Task: estimate the r²SCAN result for SmAsO4 [I41/amd].
Answer: energy offset between the first and second valence bands 0.00 eV

Task: estimate the r²SCAN result for SnCoU [P-62m, #189].
Answer: Re ε_r at 633 nm wavelength 9.5 and imaginary part of the dielectric function at 633 nm 27

Task: estimate the r²SCAN result for Sn2FeY2 [C2/m, #12].
Answer: bulk modulus B_0 75 GPa

Task: estimate the r2SCAN with spin–orbit coupling result for Cr2Bi6O15 [Ccc2, #37].
Answer: spin splitting ΔE_VB 6 meV, conduction-electron spin splitting 7 meV and linear spin-splitting coefficient of the conduction band 0.09 eV Å

Q: What does r²SCAN give for Mg3Pd4Ag [R-3m]?
A: The average net Bader charge per Mg atom is 1.59 e, the average net Bader charge per Pd atom is -1.15 e and the average net Bader charge per Ag atom is -0.17 e.

Task: estimate the r²SCAN result for CuPdTi2 [P4/mmm, #123].
Answer: first-neighbor distance r(Ti–Cu) 2.75 angstrom and first-neighbor distance r(Ti–Pd) 2.75 angstrom

Task: estimate the r²SCAN result for Zn5PdSc2 [Cmcm, #63].
Answer: Sc 3d contribution to N(E_F) in states per eV per Sc atom 0.78, Pd 4d contribution to N(E_F) in states per eV per Pd atom 0.14 and Zn 3d contribution to N(E_F) in states per eV per Zn atom 0.008

Task: estimate the r²SCAN result for IrNiS4 [P2_1/c, #14].
Answer: average net Bader charge per Ni atom 0.79 e, average net Bader charge per Ir atom 0.62 e and average net Bader charge per S atom -0.35 e

Q: What does r²SCAN give for Pt4CrSr2Ge3 [P-4m2, #115]?
A: The Cr 3d electron count per atom (filled states) is 5.0, the band center ε_3d − E_F of occupied Cr states is -1.62 eV, the Pt 5d electron count per atom (filled states) is 9.1, the band center ε_5d − E_F of occupied Pt states is -3.66 eV, the Ge 4s electron count per atom (filled states) is 1.5 and the band center ε_4s − E_F of occupied Ge states is -9.03 eV.

Task: estimate the r2SCAN+rVV10 result for MnN2Se2 [C2/m, #12].
Answer: elastic constant C44 3.6 GPa, elastic constant C55 4.1 GPa, elastic constant C66 27.1 GPa, elastic constant C15 0.8 GPa, elastic constant C25 -1.3 GPa and elastic constant C35 1.1 GPa

Q: What does r²SCAN give for ZnBaOSe [Cmcm, #63]?
A: The EFG tensor eigenvalue V_zz for Ba is 6.18 ×10²¹ V/m², the barium electric field gradient (EFG) asymmetry parameter is 0.83, the magnitude of the Ba quadrupole coupling constant is 35.3 MHz, the position of the highest-frequency peak in the barium NQR spectrum is 19.6 MHz, the EFG tensor eigenvalue V_zz for Zn is -1.45 ×10²¹ V/m² and the zinc electric field gradient (EFG) asymmetry parameter is 0.95.

Q: What does r²SCAN give for BaCl2O6 [Fdd2, #43]?
A: The electron effective mass along a is 1.9 m_0, the electron mass parallel to the c-axis is 4.1 m_0 and the m_e*[010] is 6.4 m_0.

Q: What does r²SCAN give for Tm3Mg2Al2 [Cmmm]?
A: The Tm 5d contribution to N(E_F) in states per eV per Tm atom is 1.17 and the Al 3p contribution to N(E_F) in states per eV per Al atom is 0.26.

Q: What does r2SCAN+rVV10 give for Y5Pd2Te2 [Cmce]?
A: The hyperbolic bandwidth is 0.00 eV and the average interband contribution to Im(ε) in the 800–2500 nm range is 27.

Q: What does r2SCAN+U give for columbite-type V2NiO6?
A: The electron density-of-states effective mass is 3.2 m_0, the conduction band effective density of states N_c at 300 K is 1.4e+20 per cm³, the E(next same-spin CB) − E(lowest CB) is 0.00 eV, the E_CBM(opposite spin) − E_CBM is 0.08 eV, the hole effective mass m_p* is 3.1 m_0 and the valence band DOS mass is 4.9 m_0.

Task: estimate the r²SCAN result for SnF3 [C2/c, #15].
Answer: energy offset between the first and second valence bands 0.00 eV

Task: estimate the r²SCAN result for AlGaAuZr [Pmmm, #47].
Answer: density of states at the Fermi level 0.38 per eV per atom

Q: What does r²SCAN give for La3Pd2Au9 [Immm]?
A: The Fermi-level density of states g(E_F) in the presence of SOC is 0.34 per eV per atom.

Q: What does r²SCAN give for Zn5Cu [Amm2, #38]?
A: The volume is 13.4 Å³/atom.

Task: estimate the r²SCAN result for CuYLaSi3 [Fmmm, #69].
Answer: elastic constant C44 67.0 GPa, elastic constant C55 80.9 GPa and elastic constant C66 75.6 GPa

Task: estimate the r²SCAN result for Zn2ZrLa [P4/mmm, #123].
Answer: volume 21.9 Å³/atom

Q: What does r²SCAN give for YPd12Sn3 [P4/mmm]?
A: The plasma energy ħω_p is 2.36 eV, the root mean square (RMS) electron velocity on the Fermi surface is 5.17 ×10⁵ m/s, the product of electrical resistivity ρ and carrier mean free path λ is 47.9 ×10⁻¹⁶ Ω m², the smallest intraband plasma frequency is 1.80 eV, the largest principal plasma frequency is 2.59 eV and the product of bulk resistivity and mean free path (ρ_0λ) along the optimal axis is 40.0 ×10⁻¹⁶ Ω m².

Task: estimate the r2SCAN+rVV10 result for Ta4CsS8 [R-3m, #166].
Answer: ΔH_f -1.26 eV atom⁻¹

Task: estimate the r²SCAN result for Sn2In3NiCa3 [P-62m, #189].
Answer: ΔH_f -0.54 eV atom⁻¹

Q: What does r²SCAN give for FeLi7N4 [P2_1/m, #11]?
A: The calculated band gap in the semiconducting spin channel is 1.49 eV.

Q: What does r²SCAN give for Hf2Pu2O5S2 [I4/mmm, #139]?
A: The calculated VBM–CBM gap is 0.00 eV.

Task: estimate the r²SCAN result for AlIn2Y [P4/mmm, #123].
Answer: Y 4d contribution to N(E_F) in states per eV per Y atom 0.54, In 5s contribution to N(E_F) in states per eV per In atom 0.12, In 5p contribution to N(E_F) in states per eV per In atom 0.25 and Al 3p contribution to N(E_F) in states per eV per Al atom 0.28

Task: estimate the r²SCAN result for ZnBiF5 [C2/c, #15].
Answer: ΔH_f -2.54 eV atom⁻¹

Task: estimate the r2SCAN+rVV10 result for CsAt2 [I4/mmm, #139].
Answer: average net Bader charge per Cs atom 0.80 e and average net Bader charge per At atom -0.40 e

Task: estimate the r²SCAN result for Li2K3F6 [Fmmm, #69].
Answer: volume 14.3 Å³/atom

Q: What does r2SCAN+U give for NiFeP2O8 [R3, #146]?
A: The bulk-to-shear modulus ratio is 2.17, the longitudinal wave velocity is 6.85 km/s, the transverse acoustic velocity is 3.66 km/s, the average sound velocity is 4.09 km/s, the Θ_D is 535 K and the theoretical minimum κ_L is 1.5 W/m-K.

Task: estimate the r²SCAN result for OsCsC3O3Cl3 [P2_1/c, #14].
Answer: ΔH_f -1.16 eV atom⁻¹